At the r²SCAN level, an O atom (bonded to 3 Ga; 2.65 Å from the defect) at an O vacancy holding two H (charge 0; as two H on metals; the missing O was bonded to 3 Ga; nearest metals Ga at 1.9 Å, Ga at 1.9 Å, Ga at 2.1 Å, Ga at 3.1 Å and Ga at 3.6 Å) in amorphous In-Ga oxide (In:Ga = 1:5) (remark: not checked against measurements; a learned potential made the glass; with the core hole its sign may differ) shows an initial-state O 1s binding-energy shift (relative to its element's mean in the defect-free film) of -0.48 eV and an initial-state O 1s binding-energy shift (relative to the same atom without the defect) of 0.06 eV. According to RPBE//rev-vdW-DF2, the reaction Al(C2H5)2(dmap)* → Al(C2H5)2* + dmap* on Al-terminated Ni2Al3(10-11) (dmap: 1-dimethylamino-2-propoxide) has an activation barrier from the adsorbed reactant of 0.34 eV and an energy of the transition state relative to the gas-phase reactant of 0.04 eV.